First-principles data

1. monoclinic HfO2, Ni in an interstitial position (Ni_i), charge +1, spin 1/2, about Ci symmetry, nucleus: Hf with 7 O at 2.05 to 2.22 Å, 2.93 Å from the atom with the most spin, mean of 2 alike: HSE06 (remark: hardly checked against measurements for such a metal; the isotropic part lacks core polarization) principal ¹⁷⁷Hf hyperfine value (smallest in size) -1.60 MHz, principal ¹⁷⁷Hf hyperfine value (middle in size) -1.63 MHz, principal ¹⁷⁷Hf hyperfine value (largest in size) -1.76 MHz
2. monoclinic Hf0.5Zr0.5O2 of space group P21/c doped with Y (6.25% of cation sites) and Ga (6.25% of cation sites), compensated by vacancies on 3.12% of O sites, cell and ions relaxed to zero stress, single Hf14Zr14Y2Ga2O62 SQS cell: HSE06 mean static permittivity (at fixed strain) 18.1, lowest principal static permittivity (at fixed strain) 15.7, middle principal static permittivity (at fixed strain) 18.9, highest principal static permittivity (at fixed strain) 19.8
3. low-density amorphous structure of InGaZnO4 at 4.75 grams per cubic centimetre, In atom (with a share of the trapped electrons; neighbours O at 2.20, 2.22 and 2.22 Å; nearest metal In at 3.24 Å; 2.84 Å from the defect) at interstitial H (charge -1; as a hydroxyl; nearest metals Zn at 2.6 Å, In at 2.8 Å, In at 2.8 Å, Zn at 2.9 Å and Zn at 3.1 Å): r2SCAN ΔSCF (remark: not checked against measurements; a learned potential made the glass; it may ionize in a larger cell; metals trap two of the electrons, and in HSE06 such forms are almost never as stable as charge +1; without the cell's charged background, about 0.2 eV higher per unit of positive charge) core-level In 3d binding-energy shift (relative to its element's mean in the defect-free film) -1.55 eV
4. neutral Al atom interacting with a neutral Ga atom in vacuum, zero of energy at infinitely separated atoms, lowest electronic state obtained: scalar-relativistic MP2 (remark: not checked against measurements) interaction energy (1.8 Å apart) 1.520 eV, interaction energy (2 Å apart) -0.349 eV, interaction energy (2.2 Å apart) -1.098 eV
5. an isolated pair of neutral Mg and K atoms, lowest electronic state found, relative to the separate atoms: scalar-relativistic r2SCAN (remark: not checked against measurements) interaction energy (0.9 Å apart) 101.1 eV, interaction energy (1 Å apart) 72.78 eV, interaction energy (1.1 Å apart) 51.55 eV, interaction energy (1.2 Å apart) 36.09 eV, interaction energy (1.3 Å apart) 25.29 eV, interaction energy (1.4 Å apart) 17.94 eV
6. CaF2 (#225), fluorite phase, (001)[100] shear deformation with the remaining strain components free to relax: r²SCAN (remark: past the first instability in r2SCAN) stiffness of the softest long-wavelength acoustic wave (at 24.5% shear strain) 5.8 GPa, stiffness of the softest long-wavelength acoustic wave (at 28% shear strain) -0.6 GPa, stiffness of the softest long-wavelength acoustic wave (at 31.5% shear strain) -7.6 GPa, stiffness of the softest long-wavelength acoustic wave (at 35% shear strain) -14.8 GPa
7. gas-phase reaction CH3CH2SH + SiF(OSiH3)3 → HF + Si(OSiH3)3(SCH2CH3), second reactant: a molecular model of a fluoride; surface modeled: silica: PBE0-D3(BJ)//ωB97X-D3(BJ) (remark: not checked against measurements) activation enthalpy at 298 K (from separated reactants, singlet path) 142.8 kJ/mol
8. α-cristobalite SiO2(101) with 4.9 Q³ silanols/nm², surface O atom (bonded to Si, and to Hf of the adsorbate; 0.2 Å above the adsorbate-free surface's top heavy atom) beside reacted Hf(NEt2)4 (turned into C16H41HfN4 (with H from the slab, on O)), coverage 0.61 × 10¹⁴ cm⁻²: PBEsol ΔSCF on r2SCAN+rVV10 geometries (remark: its lab check passed, but had no case like this; other products may be lower) core-level O 1s binding energy (from the vacuum level of the adsorbate-free surface, calibrated to one measured line) 535.52 eV, core-level O 1s binding-energy shift (relative to the substrate's own line) -2.42 eV
9. amorphous form of Ga2O3, Ga atom (bonded to 5 O; 2.49 Å from the defect) at interstitial H (charge +1; as a hydroxyl; nearest metals Ga at 2.3 Å, Ga at 2.4 Å, Ga at 2.5 Å, Ga at 2.7 Å and Ga at 3.1 Å): LAK on r2SCAN geometries (remark: such values missed their lab check; a learned potential made the glass) quadrupole coupling C_Q of ⁷¹Ga 22.2 MHz
10. additional copper atom in the amorphous GeS2 matrix, lowest-energy site per supercell, averaged over supercells: r2SCAN+rVV10 on r2SCAN geometries (remark: not checked against measurements; a learned potential made the glass; the guest binds to a flaw of the glass in some cells; a charge between them is left out, as it didn't stay on the guest) transition level above valence band (+1/-1) 0.61 eV
11. Zr at the Σ3 (112)[1-10] symmetric tilt grain boundary in fcc Cu, one solute atom per 0.63 nm²: r²SCAN (remark: this method missed its lab check) segregation energy from a substitutional site in bulk Cu (negative if bound) (most stable site) -0.71 eV
12. bare TiN(100) slab, reaction Mo(PhEt)2 → Mo(PhEt)* + PhEt* (Mo(PhEt)2 = bis(ethylbenzene)molybdenum) at a full inhibitor layer of ethanol (bound by EtOH → C2H5O* + ½ H2; 6.7 per nm²), less one molecule per cell,, 10 Pa gas pressure, 1.78 nm² cell: transition-state theory on optB88-vdW//r2SCAN+rVV10 (remark: not checked against measurements; a by-product's leaving isn't counted; from a constrained structure, not a true saddle; with estimated vibrations) log10 of the net rate per site in s⁻¹, ignoring competing reactions (150 °C) -31.0, log10 of the net rate per site in s⁻¹, ignoring competing reactions (250 °C) -25.5, log10 of the net rate per site in s⁻¹, ignoring competing reactions (350 °C) -21.6
13. O vacancy in the vicinity of the a-InGa3Zn2O8/a-Al2O3 interface, 1.3 Å into the amorphous Al2O3 from interface 2, total charge 0, reaction: the O vacancy + H2 → 2 H on its cations: HISS (remark: one path at one site in one model; not checked against measurements) energy of the initial state relative to the neutral site alone and H2 in the gas 1.10 eV, energy of the transition state relative to the neutral site alone and H2 in the gas 1.47 eV, energy of the final state relative to the neutral site alone and H2 in the gas -0.52 eV
14. CH3CHCH adsorbate on Al3Ta(110), Al-terminated: r2SCAN+rVV10//rev-vdW-DF2 (remark: the same calculation in rev-vdW-DF2 missed its lab check) formation energy (against CH4(g) and H2(g)) 2.92 eV
15. amorphous In-Ga-Zn oxide (In:Ga:Zn = 2:1:2), O atom (neighbours Zn at 1.97 Å (which has 4 O), In at 2.11 Å (6 O), In at 2.22 Å (5 O), In at 2.34 Å (6 O); 2.72 Å from the defect) at an O vacancy holding one H (charge +1; as H on metal; the missing O was bonded to 2 In and 2 Zn; nearest metals Zn at 1.8 Å, Zn at 1.9 Å, In at 2.2 Å, In at 2.6 Å and Ga at 3.4 Å): LAK on r2SCAN geometries (remark: such values missed their lab check; a learned potential made the glass; the sign means little, as η is near 1) quadrupole coupling C_Q of ¹⁷O -1.48 MHz, field-gradient asymmetry η 0.92
16. C2H6 on fluorinated rutile TiO2(110) (5.2 terminal F and 5.2 bridging F per nm²), associative (non-dissociative) adsorption at 0.87 nm⁻²: r2SCAN+rVV10 (remark: the surface is metastable, as it has a lower form) net Bader charge on the adsorbate 0.02 e, vacuum level shift on adsorption -0.07 eV